cubic TcCrBa₂O₆ (Fm-3m, no. 225) by r²SCAN+U → largest atomic magnetic moment 2.34 Bohr magnetons, magnetization 0.09 T, spin polarization ratio at the Fermi energy (absolute value) 100 %, lowest energy among non-FM spin configurations, referenced to FM -196 meV per magnetic atom